{"formula": "orthorhombic NiGe", "sg": "Pnma", "case": "(001) surface, 5.8 Å film", "xc": "DFT-PBEsol", "average DOS within approximately ±0.2 eV of the Fermi level [states/eV per atom]": 0.569}